Calculated properties

An isolated sheet of Bi$_4$GeSnTe$_8$ (#8) (1L nanosheet) was studied in PBE+D3(BJ), where its cleavage energy equals 0.48 J/m2.

the (11-20) ilmenite-type zinc metagermanate surface (5.0 Å thick) was studied in GGA-PBE, where its ionization energy equals 7.06 eV.

NbS$_4$Ti (#2) was studied in LDA, where its density of states within about 0.4 eV of the Fermi level equals 0.434 states/eV per atom.

Within PW91, CdMg$_7$S$_4$Se$_2$Te$_2$ (#6) (remark: doubtful: it includes the strain energy of another functional's geometry) is found to have an energy of mixing from Cd4S2TeSe and Mg4S2TeSe in the Pm structure of 5.048 meV/atom.

Al$_7$Ni$_6$Ru (#123) was studied in revPBE, where its energy of formation equals -0.64 eV/atom.

The F$_{i}^{0}$ defect in rutile germanium oxide (24-atom host supercell) was studied in GGA-PBE, where its net spin moment of the cell equals 1 μB and its largest spin moment on one atom equals 0.552 μB.

Ge$_7$Sn$_3$ (#8) was studied in SevenNet-l3i5 (machine-learned potential), where its shear modulus (Hill average) equals 17.34 GPa and its Young's modulus (Hill average) equals 46.95 GPa.

Within GGA-PBEsol, the V$_{Ti}^{0}$ defect (8-fold site) in Ge$_3$Ti$_5$ (#193) (germanium-rich, 32 atoms/cell) is found to have a defect formation energy of 1.31 eV.

A (100)-oriented slab of AsIn$_3$PSb (approximately 9 Å in thickness, {100}-oriented with respect to the parent tetragonal axes) was studied in HSE06@PBE, where its calculated band gap equals 1.06 eV.

Within GGA-PBEsol, a (111)-oriented slab of InSc$_3$ (thickness of about 8 Å, with substitution of the outermost In by Mg) is found to have a work function of 3.82 eV.

The (001) surface plane of indium metal (In) (#220) (9.0 Å thick) was studied in PET-OMat-S (machine-learned potential), where its surface energy equals 0.36 J/m2. As measured, In (I4/mmm) has a mean surface energy of 0.63 J/m² (generally measured just below melting point).

Within GGA-PBEsol, the Li$_{i}^{0}$ defect in C$_2$InV (#156) (36-atom host supercell) (remark: doubtful: the moment doesn't fit the electron count, so bands are partly filled on this k-mesh) is found to have a net spin moment of the cell of 0.554 μB and a largest spin moment on one atom of 0.068 μB.